DFT results

compound  space group  method  net spin moment [μ_B/atom]
Rh₂FeTi  Fm3̄m  r2SCAN  1.08
Sn₂CaF₆  Fmm2  r2SCAN+rVV10  0.00